r²SCAN+U run on VO (vanadium oxide) in Pmmn finished: E(lowest collinear) − E(spin spiral) = 0.0 meV per magnetic atom, spin rotation per unit length along the spiral propagation direction = 0 ° per nm, departure from collinearity between the closest mutually rotated neighbouring moments in the spiral = 0.00 degrees, portion of the energy cost of twisting the magnetic order offset by frustrated couplings = 15 %
r²SCAN+U run on LuCuMn2O4 in P-3m1 finished: E(lowest collinear) − E(spin spiral) = 7.5 meV per magnetic atom, spin rotation per unit length along the spiral propagation direction = 723 ° per nm, spin-spiral period = 5 Å, departure from collinearity between the closest mutually rotated neighbouring moments in the spiral = 60 degrees
r²SCAN+U run on LaCu2O4 (lanthanum copper oxide) in C2/c finished: E(lowest collinear) − E(spin spiral) = 0.0 meV per magnetic atom, portion of the energy cost of twisting the magnetic order offset by frustrated couplings = 25 %, departure from collinearity between the closest mutually rotated neighbouring moments in the spiral = 0.00 degrees, spin rotation per unit length along the spiral propagation direction = 0 ° per nm
r²SCAN+U run on BaCuInF7 (barium copper indium fluoride) in C2/c finished: E(lowest collinear) − E(spin spiral) = 0.0 meV per magnetic atom, departure from collinearity between the closest mutually rotated neighbouring moments in the spiral = 0.00 degrees, spin rotation per unit length along the spiral propagation direction = 0 ° per nm
r²SCAN+U run on SrYMnFeO6 in R3 finished: E(lowest collinear) − E(spin spiral) = 0.0 meV per magnetic atom, spin rotation per unit length along the spiral propagation direction = 0 ° per nm, departure from collinearity between the closest mutually rotated neighbouring moments in the spiral = 0.00 degrees
r²SCAN+U run on Y2CuMnO5 (yttrium copper manganese oxide) in Pmn2_1 finished: E(lowest collinear) − E(spin spiral) = 2.3 meV per magnetic atom, spin rotation per unit length along the spiral propagation direction = 359 ° per nm, spin-spiral period = 10 Å, departure from collinearity between the closest mutually rotated neighbouring moments in the spiral = 64 degrees
r2SCAN meta-GGA run on Mn-Co-Ga compound Mn3Co4Ga5 in P2/m finished: E(lowest collinear) − E(spin spiral) = 21.7 meV per magnetic atom, spin rotation per unit length along the spiral propagation direction = 297 ° per nm, spin-spiral period = 12 Å, departure from collinearity between the closest mutually rotated neighbouring moments in the spiral = 35 degrees
r²SCAN+U run on Sr2NiIrO6 (strontium nickel iridium oxide) in Fm-3m finished: E(lowest collinear) − E(spin spiral) = 1.7 meV per magnetic atom, spin rotation per unit length along the spiral propagation direction = 239 ° per nm, spin-spiral period = 15 Å, departure from collinearity between the closest mutually rotated neighbouring moments in the spiral = 54 degrees
r2SCAN meta-GGA run on Fe2UO6 (iron uranium oxide) in P-31m finished: E(lowest collinear) − E(spin spiral) = 0.0 meV per magnetic atom, spin rotation per unit length along the spiral propagation direction = 0 ° per nm, departure from collinearity between the closest mutually rotated neighbouring moments in the spiral = 0.00 degrees, portion of the energy cost of twisting the magnetic order offset by frustrated couplings = 35 %
r²SCAN+U run on Cu5O4 (copper oxide) in P2/m finished: E(lowest collinear) − E(spin spiral) = 1.6 meV per magnetic atom, spin rotation per unit length along the spiral propagation direction = 316 ° per nm, spin-spiral period = 11 Å, departure from collinearity between the closest mutually rotated neighbouring moments in the spiral = 83 degrees
r2SCAN meta-GGA run on Th-Mn-Au compound ThMn3Au2 in P6/mmm finished: E(lowest collinear) − E(spin spiral) = 8.5 meV per magnetic atom, spin rotation per unit length along the spiral propagation direction = 435 ° per nm, spin-spiral period = 8 Å, departure from collinearity between the closest mutually rotated neighbouring moments in the spiral = 60 degrees
r²SCAN+U run on Mn3Si2O10 in Pnnm finished: E(lowest collinear) − E(spin spiral) = 0.9 meV per magnetic atom, spin rotation per unit length along the spiral propagation direction = 303 ° per nm, spin-spiral period = 12 Å, departure from collinearity between the closest mutually rotated neighbouring moments in the spiral = 84 degrees
r²SCAN+U run on CoFe3In4O12 (cobalt iron indium oxide) in P6_3/mmc finished: E(lowest collinear) − E(spin spiral) = 10.9 meV per magnetic atom, spin rotation per unit length along the spiral propagation direction = 359 ° per nm, spin-spiral period = 10 Å, departure from collinearity between the closest mutually rotated neighbouring moments in the spiral = 61 degrees
r²SCAN+U run on Cu8Cr4Ge7O24 in P2/m finished: E(lowest collinear) − E(spin spiral) = 0.0 meV per magnetic atom, departure from collinearity between the closest mutually rotated neighbouring moments in the spiral = 0.00 degrees, spin rotation per unit length along the spiral propagation direction = 0 ° per nm
r²SCAN+U run on NaCuNi3O8 in R-3m finished: E(lowest collinear) − E(spin spiral) = 3.7 meV per magnetic atom, spin rotation per unit length along the spiral propagation direction = 213 ° per nm, spin-spiral period = 17 Å, departure from collinearity between the closest mutually rotated neighbouring moments in the spiral = 60 degrees
r²SCAN+U run on hexagonal FeInO3 in P6_3/mmc finished: E(lowest collinear) − E(spin spiral) = 12.1 meV per magnetic atom, spin rotation per unit length along the spiral propagation direction = 718 ° per nm, spin-spiral period = 5 Å, departure from collinearity between the closest mutually rotated neighbouring moments in the spiral = 60 degrees